Computed values

With Meep, on r²SCAN with the gap of HSE06, we obtain for Ba3 Ni1 O4 in R-3c, rhombohedral a wire grid polarizer contrast ratio at 365 nm of 0.0 dB and a WGP transmission T (λ = 365 nm) of 96 %.

With r²SCAN+rVV10, we obtain for CsAs2Te4 in P1 an average volume per atom of 37.5 Å³ per atom.